Calculated properties

Pd4Nb (I4/m, #87), (100) facet, t_film = 6.2 Å | r2SCAN | surface energy 2.2 J/m^2
IrTiGe (P-62m, #189) | PET-MAD-S 1.6 (machine-learned potential) | formation energy -0.8 eV/atom
ZnMg4STe3Se (P1, #1) | SevenNet-l3i5 (machine-learned potential) | isotropic shear modulus μ (Hill approximation) 15.80 GPa | Young's modulus (Voigt–Reuss–Hill average) 41.64 GPa | largest normal-mode wavenumber at the simulation cell's Brillouin-zone center 293.6 1/cm | mixing energy relative to Mg4ZnSSe4 and Mg4ZnSTe4 in the P1 structure 11.23 meV/atom | Poisson's ratio (Voigt–Reuss–Hill average) 0.318 | longitudinal wave velocity of the polycrystalline aggregate 4.008 km/s
TiZrLi4O6 (C2, #5) | mBJ | electron effective mass m* 1.44 m₀
Zr5Te4 (I4/m, #87), (001) facet, t_film = 3.8 Å | HSE06 | theoretical E_g^dir 0.247 eV
K2TlBr3 (Immm), (001) surface, 13.9 Å film | PBEsol | ionization potential (IP) 4.8 eV
hexagonal BaBr2 (P-62m), (10-10) surface, 14.6 Å film | r2SCAN | theoretical E_g^dir 4.569 eV
Ag2KPSe4 (I-42m, #121), (100) facet, t_film = 3.4 Å | HISS | theoretical E_g^dir 3.369 eV